## Ag2CdSnTe3S (Cm), Ni interstitial
r2SCAN+rVV10, against HSE06's band edges results
donor ionization energy: 0.47 eV
trap depth of the deepest defect level, relative to the nearest band edge: 0.20 eV

## CdZn2S3 (C2221)
DFT (r2SCAN) results
high-frequency dielectric constant ε_∞ (r2SCAN): 5.48

## PdSbTe (P213), (100) surface
DFT (r2SCAN) results
*CO adsorption energy ΔE from r2SCAN: -0.46 eV

## NaLi2ScBr6 (C2)
r2SCAN+rVV10 results
net spin moment: 0.00 Bohr magnetons per atom

## Nb3B2 (P4/mbm), Al interstitial
DFT (r2SCAN) results
change in total magnetization of the cell upon insertion of one Al atom: 0.00 Bohr magnetons

## Bi4MnFe3O12 (P1)
r2SCAN+rVV10 results
calculated energy band gap: 0.77 eV

## Sm2Cr2C3 (C2/m)
DFT (r2SCAN) results
remark: 4f moments left out
highest magnetic moment on any atom: 0.79 Bohr magnetons
μ_0M_s: 0.00 T
Fermi-level spin polarization magnitude: 0.00 %
FM stabilisation energy against the most favourable competing order: -12 meV per magnetic atom

## Li15Pb4 (I-43d), (111)-oriented surface
DFT (r2SCAN) results
remark: on the Li3Pb side of (111), N next to Li, H to Li and Pb
kinetic barrier to dissociation of surface-bound NH3 with the r2SCAN meta-GGA: 0.81 eV
TS energy for NH3 bond scission calculated with the r2SCAN meta-GGA: -0.021 eV
dissociative chemisorption energy of NH3 with fragments on neighbouring sites at the r²SCAN level: -1.01 eV